DFT results

Within rVV10, a neutral V interstitial in VSn2Pt2Se10 in P-3m1 (45-atom cell) is found to have a mean density of states in a window of roughly ±0.4 eV centred on E_F of 0.414 states/eV per atom, a degree of spin polarisation around E_F of 47.37 %, a net spin magnetic moment per cell of 6.897 μB and a maximum spin magnetic moment on a single atom of 1.876 μB.

The (010) facet of Li2 Na2 Np1 O5 in #8 (t_film = 9.0 Å) was studied in HSE12s, where its maximum spin magnetic moment on a single atom equals 1.062 μB.